DFT results

According to DD-RSH-CAM, C on F's site in rhombohedral YOF (R-3m) has a distance from the C atom to its nearest neighbour, Y (charge -1) of 2.40 Å, a displacement of the C atom from the lattice site (charge -1) of 0.01 Å, a distance from the C atom to its nearest neighbour, Y (charge -2) of 2.27 Å, a displacement of the C atom from the lattice site (charge -2) of 0.02 Å, a distance from the C atom to its nearest neighbour, Y (charge -3) of 2.21 Å and a displacement of the C atom from the lattice site (charge -3) of 0.03 Å.